DFT results

We ran r2SCAN+D3(BJ) on rhombohedral Bi4TeSeS (R3m) (periodic 1/1 multilayer) and found that its ρ is 8.168 g/cm3, its average distance from each atom to its closest neighbor is 2.977 Å, its a is 4.289 Å, its lattice constant c is 41.13 Å, its mean separation ⟨d⟩ between tellurium and its 3 closest neighbors is 3.036 Å and its mean separation ⟨d⟩ between selenium and its 3 closest neighbors is 2.890 Å.
We ran HSE on MgAsP (I212121) (1 + 1 superlattice) and found that its ρ is 3.182 g/cm3, its average distance from each atom to its closest neighbor is 2.412 Å, its a is 4.485 Å, its b-axis lattice constant is 7.532 Å, its lattice constant c is 8.045 Å and its mean separation ⟨d⟩ between arsenic and its 4 closest neighbors is 2.504 Å.
We ran r2SCAN+rVV10 on monoclinic tin selenide (SnSe) (P21/m) and found that its ρ is 6.117 g/cm3, its average distance from each atom to its closest neighbor is 2.751 Å, its a is 4.394 Å, its b-axis lattice constant is 4.177 Å, its lattice constant c is 6.173 Å and its lattice angle β of the conventional cell is 108.7 deg. Experimentally, SnSe (Pnma) has a density of 6.18 g/cm³ (theoretical (fully dense) density).
When hexagonal Ti4ZnGaN2 (P-6m2) (periodic 1/1 multilayer) is calculated with r²SCAN, the ρ is 5.672 g/cm3, the average distance from each atom to its closest neighbor is 2.252 Å, the a is 3.004 Å, the lattice constant c is 13.29 Å, the mean separation ⟨d⟩ between zinc and its 12 closest neighbors is 2.899 Å and the mean separation ⟨d⟩ between gallium and its 12 closest neighbors is 2.887 Å.
We ran HSE on hexagonal BaHOCl (P63mc) and found that its ρ is 3.569 g/cm3, its average distance from each atom to its closest neighbor is 1.899 Å, its a is 4.445 Å, its lattice constant c is 10.32 Å and its mean separation ⟨d⟩ between chlorine and its 13 closest neighbors is 3.365 Å.
We ran r²SCAN on monoclinic Ca2Pd2Al2SiGe (Pm) (periodic 2/2 multilayer) and found that its ρ is 4.485 g/cm3, its average distance from each atom to its closest neighbor is 2.634 Å, its a is 7.219 Å, its b-axis lattice constant is 4.257 Å, its lattice constant c is 11.15 Å and its lattice angle β of the conventional cell is 104.6 deg.
When tetragonal ZrNbFe (P4/mmm) (periodic 1/1 multilayer) is calculated with GGA-PBEsol, the ρ is 8.176 g/cm3, the average distance from each atom to its closest neighbor is 2.678 Å, the a is 3.119 Å, the lattice constant c is 10.02 Å, the mean separation ⟨d⟩ between niobium and its 14 closest neighbors is 2.958 Å and the mean separation ⟨d⟩ between zirconium and its 14 closest neighbors is 2.979 Å.
We ran r²SCAN on ZrTiSi (Pma2) (2 + 2 superlattice) and found that its ρ is 5.211 g/cm3, its average distance from each atom to its closest neighbor is 2.685 Å, its a is 5.399 Å, its b-axis lattice constant is 7.361 Å, its lattice constant c is 5.362 Å and its mean separation ⟨d⟩ between titanium and its 5 closest neighbors is 2.721 Å.
We ran r²SCAN on tetragonal YSiGe (I-4m2) (periodic 1/1 multilayer) and found that its ρ is 5.135 g/cm3, its average distance from each atom to its closest neighbor is 2.623 Å, its a is 3.941 Å, its lattice constant c is 15.79 Å, its mean separation ⟨d⟩ between silicon and its 3 closest neighbors is 2.412 Å and its mean separation ⟨d⟩ between germanium and its 3 closest neighbors is 2.512 Å.
We ran GGA-PBEsol on tetragonal Sc6Ru4FeCo (P4/mmm) (periodic 2/2 multilayer) and found that its ρ is 7.016 g/cm3, its average distance from each atom to its closest neighbor is 2.714 Å, its a is 3.147 Å, its lattice constant c is 37.69 Å, its mean separation ⟨d⟩ between cobalt and its 8 closest neighbors is 2.701 Å and its mean separation ⟨d⟩ between iron and its 8 closest neighbors is 2.723 Å.
When trigonal Ge2InGaBi2Se2 (P3m1) (periodic 1/1 multilayer) is calculated with HSE06+D3, the ρ is 6.313 g/cm3, the average distance from each atom to its closest neighbor is 2.586 Å, the a is 4.103 Å, the lattice constant c is 16.34 Å, the mean separation ⟨d⟩ between gallium and its 4 closest neighbors is 2.529 Å and the mean separation ⟨d⟩ between indium and its 4 closest neighbors is 2.647 Å.
We ran r²SCAN on tetragonal BaMg2AuCd (I4mm) and found that its ρ is 6.037 g/cm3, its average distance from each atom to its closest neighbor is 2.980 Å, its a is 4.623 Å, its lattice constant c is 12.75 Å and its mean separation ⟨d⟩ between cadmium and its 5 closest neighbors is 2.966 Å.
When tetragonal CaMgLa2Ga8 (P-4m2) (periodic 1/1 multilayer) is calculated with r²SCAN, the ρ is 5.968 g/cm3, the average distance from each atom to its closest neighbor is 2.896 Å, the a is 5.677 Å, the lattice constant c is 7.770 Å, the mean separation ⟨d⟩ between calcium and its 16 closest neighbors is 3.337 Å and the mean separation ⟨d⟩ between magnesium and its 16 closest neighbors is 3.322 Å.
We ran GGA-PBEsol on rhombohedral MgZnC (R-3m) (periodic 4/4 multilayer) and found that its ρ is 4.607 g/cm3, its average distance from each atom to its closest neighbor is 2.236 Å, its a is 3.728 Å, its lattice constant c is 36.55 Å, its mean separation ⟨d⟩ between magnesium and its 4 closest neighbors is 2.300 Å and its mean separation ⟨d⟩ between zinc and its 4 closest neighbors is 2.267 Å.
We ran r²SCAN on rhombohedral Y10CP (R-3m) (periodic 1/1 multilayer) and found that its ρ is 4.334 g/cm3, its average distance from each atom to its closest neighbor is 3.101 Å, its a is 3.680 Å, its lattice constant c is 91.36 Å, its mean separation ⟨d⟩ between phosphorus and its 6 closest neighbors is 2.706 Å and its mean separation ⟨d⟩ between carbon and its 6 closest neighbors is 2.509 Å.
We ran r²SCAN on Zr2WGe2 (P4/mbm) and found that its ρ is 9.563 g/cm3, its average distance from each atom to its closest neighbor is 2.623 Å, its a is 6.816 Å, its lattice constant c is 3.824 Å and its mean separation ⟨d⟩ between germanium and its 9 closest neighbors is 2.732 Å.